First-principles data

According to PBEsol, Ba2Ga2O5 (space group #61) (compare: mixture) has a V0 (PBEsol) of 15.59 Å³/atom and a PBEsol formation energy of -2.373 eV atom⁻¹.
According to r2SCAN, LiLa2TaO6 (space group P21/c) has a magnetization M of 0.00 μ_B/atom.
At the HSE06 level, Y5CuTe4 (space group I4/m) shows a magnetization M of 0.00 μ_B/atom.
According to r²SCANh, BiGa7Nb8O32 (space group #8) has a computed SOC-corrected band gap of 3.62 eV, a density of 5.28 g/cm3 and an energy above the lowest-energy combination of other phases of 41 meV/atom.
According to r2SCAN, TaPd6In (space group #123) has a formation energy of -0.54 eV atom⁻¹.
At the the study of adsorption in HSE06+D4 (starting from r²SCAN's structures) level, the (102) CuZn2AlSe4 surface (space group #121) (remark: at this coverage) shows a HSE06+D4 adsorption energy of hydrogen of 0.67 eV.
According to DD-r²SCANH with spin-orbit coupling, KTaWO6 (space group Ima2) has a computed energy gap of 5.69 eV.
According to HSE06, CaPbTe2 (space group #123) has a computed Eg^dir of 1.40 eV and a computed SOC-corrected band gap of 0.36 eV.